Computed values

Sr2Ir4AlGe3 [P-4m2]; r²SCAN; Ir 5d orbital occupancy per atom: 8.3; band center ε_5d − EF of occupied Ir states: -2.90 eV; Al 3p orbital occupancy per atom: 2.0; band center ε_3p − EF of occupied Al states: -3.89 eV; Ge 4s orbital occupancy per atom: 1.5; band center ε_4s − EF of occupied Ge states: -9.47 eV
Sc3Ba4O10 [I4/mmm]; r²SCAN; Ba 5p orbital occupancy per atom: 5.9; band center ε_5p − EF of occupied Ba states: -10.45 eV; Sc 3d orbital occupancy per atom: 1.3; band center ε_3d − EF of occupied Sc states: -2.08 eV; O 2p orbital occupancy per atom: 5.1; band center ε_2p − EF of occupied O states: -1.47 eV
Pd3NiTi2HfAs4 [Pm]; r²SCAN; Hf 5d orbital occupancy per atom: 3.1; band center ε_5d − EF of occupied Hf states: -3.28 eV; Ti 3d orbital occupancy per atom: 2.9; band center ε_3d − EF of occupied Ti states: -2.23 eV; Ni 3d orbital occupancy per atom: 8.9; band center ε_3d − EF of occupied Ni states: -2.10 eV
PdTi3C [Imma]; r²SCAN; Ti 3d orbital occupancy per atom: 2.8; band center ε_3d − EF of occupied Ti states: -2.15 eV; Pd 4d orbital occupancy per atom: 9.1; band center ε_4d − EF of occupied Pd states: -3.89 eV; C 2p orbital occupancy per atom: 3.5; band center ε_2p − EF of occupied C states: -3.60 eV
C10H12N4O4 [P21]; r²SCAN+rVV10; N 2p orbital occupancy per atom: 3.6; N 2p-band center vs. VBM (occupied states): -4.92 eV
IrNi6Co5 [Immm]; r²SCAN; Co 3d orbital occupancy per atom: 7.7; band center ε_3d − EF of occupied Co states: -3.01 eV; Ni 3d orbital occupancy per atom: 8.8; band center ε_3d − EF of occupied Ni states: -2.40 eV; Ir 5d orbital occupancy per atom: 8.1; band center ε_5d − EF of occupied Ir states: -3.68 eV
HfYbRbF7 [Cmcm]; r²SCAN; Hf 5d orbital occupancy per atom: 1.4; band center ε_5d − EF of occupied Hf states: -10.04 eV; F 2p orbital occupancy per atom: 5.6; band center ε_2p − EF of occupied F states: -8.97 eV
Ca3P6O6N8 [P-3]; r²SCAN; P 3p orbital occupancy per atom: 1.4; P 3p-band center vs. VBM (occupied states): -6.72 eV; O 2p orbital occupancy per atom: 5.1; O 2p-band center vs. VBM (occupied states): -3.59 eV; N 2p orbital occupancy per atom: 4.5; N 2p-band center vs. VBM (occupied states): -3.79 eV
Y3Te2Se [C2/m]; r²SCAN+rVV10; Y 4d orbital occupancy per atom: 2.3; Te 5s orbital occupancy per atom: 1.6; band center ε_5s − EF of occupied Te states: -12.82 eV; Te 5p orbital occupancy per atom: 4.6; band center ε_5p − EF of occupied Te states: -4.44 eV; Se 4p orbital occupancy per atom: 4.5